Computed values

With LAK on r2SCAN geometries, we obtain for a Ga atom (bonded to 5 O at 1.85 to 2.19 Å) in a-In–Ga–Zn–O with cation ratio In:Ga:Zn = 1:3:2 (defect-free, quenched sample 1) (remark: such values missed their lab check; a learned potential made the glass) a quadrupole coupling C_Q of ⁷¹Ga of -14.7 MHz. Calculations on a Ga atom (bonded to 4 O; 3.47 Å from the defect) at interstitial H (charge +1; as a hydroxyl; nearest metals Zn at 2.5 Å, Zn at 2.6 Å, In at 2.7 Å, Zn at 2.9 Å and Zn at 3.0 Å) in amorphous InGaZnO4 quenched at 3 K/ps with LAK on r2SCAN geometries (remark: such values missed their lab check; a learned potential made the glass; the sign means little, as η is near 1) yield a quadrupole coupling C_Q of ⁷¹Ga of 16.3 MHz. Calculations on a Ga atom (bonded to 4 O at 1.82 to 1.87 Å) (the 2nd highest in coupling of 3 such) in Ga2O3 with an amorphous structure (defect-free, quenched sample 2) with r2SCAN with semicore states (remark: such values missed their lab check; a learned potential made the glass) yield a quadrupole coupling C_Q of ⁷¹Ga of -14.9 MHz. Calculations on a Ga atom (bonded to 4 O; 3.56 Å from the defect) at an O vacancy (charge +2; the missing O was bonded to 1 In, 1 Ga and 1 Zn; nearest metals Ga at 1.9 Å, In at 2.1 Å, Zn at 2.3 Å, Zn at 3.2 Å and Zn at 3.3 Å) in amorphous In-Ga-Zn oxide (In:Ga:Zn = 1:1:4) with LAK on r2SCAN geometries (remark: such values missed their lab check; a learned potential made the glass; includes a lasting rearrangement of the glass; the sign means little, as η is near 1) yield a quadrupole coupling C_Q of ⁷¹Ga of 16.8 MHz. Calculations on a Ga atom (bonded to 4 O; 3.87 Å from the defect) at interstitial H (charge -1; as H on metal; nearest metals Ga at 1.6 Å, Ga at 2.4 Å, Zn at 2.5 Å, Zn at 3.0 Å and In at 3.5 Å) in amorphous In-Ga-Zn oxide (In:Ga:Zn = 2:2:1) with LAK on r2SCAN geometries (remark: such values missed their lab check; a learned potential made the glass; usually not the lowest form at this charge; includes a lasting rearrangement of the glass) yield a quadrupole coupling C_Q of ⁷¹Ga of -26.2 MHz. With r2SCAN meta-GGA, we obtain for a Ga atom (bonded to 4 O at 1.81 to 1.90 Å) in a-In–Ga–Zn–O with cation ratio In:Ga:Zn = 4:2:3 (defect-free, quenched sample 6) (remark: such values missed their lab check; a learned potential made the glass; the sign means little, as η is near 1) a quadrupole coupling C_Q of ⁷¹Ga of -19.1 MHz and a field-gradient asymmetry η of 0.98. With HSE06 on r2SCAN geometries, we obtain for a Ga atom (bonded to 4 O; to 5 O without the defect; 2.36 Å from the defect) at an O vacancy holding one H (charge +1; as H on metal; the missing O was bonded to 1 In and 3 Ga; nearest metals Ga at 2.0 Å, In at 2.3 Å, Ga at 2.4 Å, Ga at 2.9 Å and In at 3.6 Å) in amorphous In-Ga oxide (In:Ga = 1:5) (remark: such values missed their lab check; a learned potential made the glass) a quadrupole coupling C_Q of ⁷¹Ga of 23.0 MHz. Calculations on a Ga atom (bonded to 5 O at 1.86 to 2.06 Å) (the higher in coupling of 2 such) in amorphous oxide of In and Ga in the atomic ratio 1:2 (defect-free, quenched sample 1) with r2SCAN meta-GGA (remark: such values missed their lab check; a learned potential made the glass) yield a quadrupole coupling C_Q of ⁷¹Ga of -16.2 MHz and a field-gradient asymmetry η of 0.63.